Simulation summary

compound & symmetry & system & method & remark & result \\
\hline
AsBa$_4$Bi$_2$PZn$_2$ & Cm, No. 8 & - & GGA-PBE & - & mass per unit volume 5.831 g/cm^3; nearest-neighbor distance averaged over all atoms 2.937 angstrom; cell parameter a 15.61 angstrom; b lattice parameter 6.888 angstrom; unit cell dimension c 7.132 angstrom; β (conventional cell) 116.6 degrees \\
O$_2$Ti & P3$_1$21, No. 152 & - & PET-OMat-S (machine-learned potential) & - & ω$_{max}$(Γ) of the simulation cell 965.4 cm⁻¹ \\
AgCuF$_4$ & P2$_1$/c, No. 14 & freestanding sheet, 1-layer slab & PBE+D3(BJ) & - & nearest-neighbor distance averaged over all atoms 1.913 angstrom; thickness excluding van der Waals radii 1.965 angstrom; cell parameter a 3.732 angstrom; b lattice parameter 5.812 angstrom \\
CNb & P6$_3$/mmc, No. 194 & neutral vacancy on the Nb sublattice, calculated in a cell of 36 atoms & r²SCAN & - & mean density of states in a window of roughly ±0.4 eV centred on E$_F$ 0.434 states/eV per atom \\
Se$_4$TiZr & - & freestanding sheet & PBE+SOC & - & vacuum work function 5.4 eV \\
α-AgGaO2 & R-3m & (10-10) surface, 5.2 Å film & LDA & doubtful & vacuum work function 5.7 eV \\
(10$\bar{1}$0)-oriented CuPtSn$_2$ surface & P$\bar{3}$m1, No. 164 & 14.2 Å thick film & LDA & - & nearest-neighbor distance averaged over all atoms 2.607 angstrom; film thickness measured between the outermost atomic centers 12.77 angstrom; minimum interatomic distance 2.550 angstrom \\
CdO$_4$Zn$_3$ & R3m, No. 160 & Al atom occupying a Zn lattice site (site 2 of 3), substitution level 1/12 & GGA-PBE & - & cell parameter a 3.322 angstrom; unit cell dimension c 33.40 angstrom; ⟨d$_{NN}$⟩ (dopant site, 4-fold coordination) 1.831 angstrom; relative change in volume per atom -0.522 % \\